- Na4Ta2NbBiO12 (I4/mmm): PBEsol (remark: doubtful: it includes the strain energy of another functional's geometry) mixing energy relative to Na2TaNbO6 and Na2TaBiO6 in the P4/mmm structure -14.67 meV/atom